Simulation summary

Formula	Symmetry	Functional	Result
trigonal MgBeHg2Te4	P3m1	hybrid DFT (HSE06)	formation energy per atom -0.44 eV per atom
trigonal MgZn2SSe2	P3m1	evGW0@r2SCAN	calculated E_gap 0.89 eV